DFT results

* WZrSi₂ (space group Pmc2₁, No. 26), (010) surface plane, thickness t = 14.9 Å: DFT-PBEsol electronic DOS in a window of about ±0.2 eV centered on the Fermi energy 0.678 states/eV per atom
* 1T-NbSe₂, ultrathin sheet, 2L: PBE+D3(BJ) electronic DOS in a window of about ±0.2 eV centered on the Fermi energy 0.566 states/eV per atom
* Heusler MgNi₂Sn, (110) surface plane, thickness t = 4.4 Å: revPBE electronic DOS in a window of about ±0.2 eV centered on the Fermi energy 0.609 states/eV per atom
* Fe (space group Fm-3m), (111) surface, 9.8 Å film: DFT-PBEsol (remark: doubtful) electronic DOS in a window of about ±0.2 eV centered on the Fermi energy 1.605 states/eV per atom, spin polarisation near the Fermi level 14.48 %, largest on-site spin moment 1.233 μ_B